{"compound": "orthorhombic Ge2 Si2 Ti5 W1 (010)", "space_group": "Cmmm, orthorhombic", "system": "4.4 Å thick film", "method": "HISS", "calculated band gap [eV]": 0.00}
{"compound": "tetragonal Ba1 Pt1 Zn3", "space_group": "I4mm, tetragonal", "method": "PET-OMAD-S (machine-learned potential)", "remark": "without LO-TO splitting", "top zone-centre optical mode [1/cm]": 164}
{"compound": "orthorhombic ordered In₀.₆Ga₀.₄P₀.₂Sb₀.₈", "space_group": "Imm2, orthorhombic", "system": "As_Sb (site 1 of 4), 1-in-12 replacement", "method": "r²SCAN", "average DOS within approximately ±0.4 eV of the Fermi level [states/eV per atom]": 0.043}
{"compound": "cubic Al1 V15", "space_group": "Pm3̄m, cubic", "system": "Bᵢ (q = 0), V-rich environment, 32 atoms per supercell", "method": "PET-OMat-S (machine-learned potential)", "defect formation energy [eV]": 0.54}
{"compound": "hexagonal Al1 N3 Ti4", "space_group": "P6₃/mmc, hexagonal", "system": "Pb_Al, 12.5% Pb doping", "method": "r²SCAN", "unit cell dimension a [Å]": 2.988, "lattice constant c [Å]": 23.48, "mean distance between the dopant and its 12 nearest neighbours [Å]": 2.938, "ΔV_atom/V_atom [%]": 0.875}
{"compound": "triclinic Cs1 Ge1 S5 Ta1 (010)", "space_group": "P1̄, triclinic", "system": "13.2 Å thick film", "method": "SG4", "remark": "doubtful: it includes the strain energy of another functional's geometry", "E_surf [J/m²]": 0.17}
{"compound": "tetragonal Ag2 Au1 Sn1 (100)", "space_group": "I4̄m2, tetragonal", "system": "8.6 Å thick film", "method": "r²SCAN", "average DOS within approximately ±0.2 eV of the Fermi level [states/eV per atom]": 0.339}
{"compound": "tetragonal Ir1 Ti2 V2 (101)", "space_group": "I4/mmm, tetragonal", "system": "11.9 Å thick film", "method": "r²SCAN", "work function [eV]": 3.22}